With HSEsol, we obtain for chalcopyrite magnesium germanium diphosphide a theoretical Eg^dir of 1.94 eV, a density ρ of 3.05 g/cc and a decomposition energy ΔEd (compound minus competing phases) of 16 meV atom⁻¹. As measured, MgGeP2 (sphalerite, F-43m) has a band gap of 2.0 eV and a density of 2.92 g/cm³ (298 K, X-ray). With Boltzmann equation in r2SCAN, we obtain for FeSi-type ruthenium monosilicide [P213, No. 198] a wave-like tunneling fraction of the lattice thermal conductivity at 300 K from the Boltzmann transport equation with r2SCAN of 1.05 %, a lattice thermal conductivity anisotropy ratio κ_max/κ_min at 300 K (BTE, r2SCAN) of 1.00, a minimum over directions of the r2SCAN lattice thermal conductivity (LTC) at 300 K of 16.02 W m-1 K-1, a mean fractional phonon linewidth at T = 300 K from r²SCAN Boltzmann transport calculations of 0.65 % and an orientation-averaged phonon thermal conductivity at 300 K from r²SCAN Boltzmann transport calculations of 16.02 W m-1 K-1. With r2SCAN meta-GGA, we obtain for Ti4NbN4 [I4/m] a bulk modulus B0 of 264 GPa. With r2SCAN+U, we obtain for Cs4V2O7 [C2/m] a density ρ of 4.36 g/cc and a decomposition energy ΔEd (compound minus competing phases) of -14 meV atom⁻¹. Calculations on huntite-type erbium aluminium borate with PBEsol, with HSE06's band energies yield a momentum relaxation time τm for holes of 3 fs, a hole mobility parallel to the c axis of a uniaxial crystal of 0.0 cm2/V·s, a full-matrix-element hole mobility along the axis where it is largest of 0.0 cm2/V·s, a magnitude of the thermoelectric power α for hole doping of 10¹⁸ cm⁻³ within that model of 830 μV K⁻¹, a valence-band DOS mass m*_DOS based on HSE06 band energies of 25.46 m₀ and an ab-plane electron mobility μe for tetragonal, trigonal or hexagonal symmetry of 2 cm2/V·s. Calculations on tetragonal scheelite BiVO4 [I41/a] with r2SCAN+rVV10 yield a ΔHf of -2.17 eV per atom. With r2SCAN+rVV10, we obtain for Cd3SeS2 [Fdd2, No. 43] a ΔHf of -0.76 eV per atom. Calculations on Cs4FeGa3S8 [P1, No. 1] with r2SCAN meta-GGA yield a net magnetization of 0.00 μ_B/atom.